Calculated properties

We ran r²SCAN+rVV10 on Ba3Hf2S7 [I4/mmm] and found that its elastic stiffness C11 is 147 GPa, its elastic stiffness C12 is 31.0 GPa, its elastic stiffness C13 is 35.2 GPa, its elastic stiffness C33 is 129 GPa, its elastic stiffness C44 is 26.6 GPa and its elastic stiffness C66 is 33.9 GPa.
When Li4CrPaO6 [C2] is calculated with r²SCAN+U, the elastic stiffness C44 is 43.0 GPa, the elastic stiffness C55 is 36.8 GPa, the elastic stiffness C66 is 49.8 GPa, the elastic stiffness C15 is 5.3 GPa, the elastic stiffness C25 is -25.0 GPa and the elastic stiffness C35 is -13.1 GPa.
When SrGeSe2 [C2/c] is calculated with r²SCAN+rVV10, the elastic stiffness C44 is 9.0 GPa, the elastic stiffness C55 is 17.5 GPa, the elastic stiffness C66 is 31.9 GPa, the elastic stiffness C15 is 2.5 GPa, the elastic stiffness C25 is -1.6 GPa and the elastic stiffness C35 is 5.1 GPa.
We ran r2SCAN on Rh3Bi2S2 [R-3m] and found that its elastic stiffness C11 is 133 GPa, its elastic stiffness C12 is 84.5 GPa, its elastic stiffness C13 is 79.1 GPa, its elastic stiffness C33 is 207 GPa, its elastic stiffness C44 is 53.0 GPa and its elastic stiffness C14 is 2.3 GPa.
When Cr3Zn2N [P4_132] is calculated with r2SCAN, the elastic stiffness C11 is 252 GPa, the elastic stiffness C12 is 70.3 GPa and the elastic stiffness C44 is 97.0 GPa.
We ran r2SCAN on Zr3Fe2Si3 [Cmcm] and found that its elastic stiffness C11 is 251 GPa, its elastic stiffness C12 is 133 GPa, its elastic stiffness C13 is 74.3 GPa, its elastic stiffness C22 is 228 GPa, its elastic stiffness C23 is 64.2 GPa and its elastic stiffness C33 is 301 GPa.
We ran r2SCAN on Nb6NiGa [Pm-3] and found that its elastic stiffness C11 is 332 GPa, its elastic stiffness C12 is 106 GPa and its elastic stiffness C44 is 62.9 GPa.
When Sr5LaMg6 [Immm] is calculated with r2SCAN, the elastic stiffness C44 is 21.4 GPa, the elastic stiffness C55 is 5.2 GPa and the elastic stiffness C66 is 20.9 GPa.
We ran r2SCAN on K2Ni3Se4 [Fddd] and found that its elastic stiffness C44 is 9.2 GPa, its elastic stiffness C55 is 7.5 GPa and its elastic stiffness C66 is 12.6 GPa.
When AgAuF5 [P-1] is calculated with r2SCAN, the elastic stiffness C44 is 10.8 GPa, the elastic stiffness C55 is 11.3 GPa, the elastic stiffness C66 is 5.0 GPa, the elastic stiffness C14 is 0.8 GPa, the elastic stiffness C15 is -1.4 GPa and the elastic stiffness C16 is 1.3 GPa.
When Ba7Fe7F34 [C2/m] is calculated with r²SCAN+U, the elastic stiffness C11 is 98.8 GPa, the elastic stiffness C12 is 46.1 GPa, the elastic stiffness C13 is 38.1 GPa, the elastic stiffness C22 is 87.0 GPa, the elastic stiffness C23 is 37.2 GPa and the elastic stiffness C33 is 88.2 GPa.
When ScPtGa [Pnma] is calculated with r2SCAN, the elastic stiffness C44 is 61.0 GPa, the elastic stiffness C55 is 19.0 GPa and the elastic stiffness C66 is 31.8 GPa.